First-principles data

[RPBE on r²SCAN geometries] Rh (space group Fm-3m), Co migration by the vacancy mechanism, on Rh's site, paired with a vacancy of Rh (remark: not checked against measurements): 3D migration barrier = 1.49 eV, highest saddle-point energy for solute jumps, relative to the most stable solute–vacancy pair = 1.16 eV, binding energy of the solute–vacancy pair (positive values mean binding) = 0.03 eV